Calculations on Ba2CrF6 (#64) with r2SCAN+U yield a principal EFG component Vzz at the Ba site of 4.79 ×10²¹ V/m², a Ba quadrupolar asymmetry parameter ηQ of 0.61, a Ba NQCC (absolute value) of 27.3 MHz, a highest zero-field quadrupole resonance frequency of the Ba nuclei of 14.5 MHz, a principal EFG component Vzz at the Cr site of -2.35 ×10²¹ V/m² and a Cr quadrupolar asymmetry parameter ηQ of 0.38. With r²SCAN, we obtain for Fr5ReO6 (#12) a principal EFG component Vzz at the Re site of 6.72 ×10²¹ V/m², a Re quadrupolar asymmetry parameter ηQ of 0.15, a Re NQCC (absolute value) of 315 MHz and a highest zero-field quadrupole resonance frequency of the Re nuclei of 94.1 MHz. Calculations on K3TlNp2Te6 (C2/m) with r2SCAN+rVV10 yield a principal EFG component Vzz at the Tl site of -1.10 ×10²¹ V/m² and a Tl quadrupolar asymmetry parameter ηQ of 0.92. Calculations on SrPb3Se4 (#139) with r2SCAN+rVV10 yield a principal EFG component Vzz at the Sr site of 0.91 ×10²¹ V/m², a Sr quadrupolar asymmetry parameter ηQ of 0.00, a Sr NQCC (absolute value) of 6.69 MHz and a highest zero-field quadrupole resonance frequency of the Sr nuclei of 1.11 MHz.